Calculated properties

crystal, symmetry, functional, remark, mixing energy relative to Ba2SiO4 and Ba2GeO4 in the Pnma structure [meV atom⁻¹]
Ba4SiGeO8, "Pmn2_1, #31", SevenNet-0 (machine-learned potential), doubtful: the cell and its end members may not have kept one structure, 3.143